Calculated properties

aqueous [SbCl4(H2O)]⁻, square pyramidal, singlet; B3LYP-D4/C-PCM with 12 explicit outer waters; mean bond length from Sb to Cl 2.604 Å; mean bond length from Sb to water 2.606 Å; number of hydrogen bonds donated to the outer waters 2; number of hydrogen bonds accepted from the outer waters 6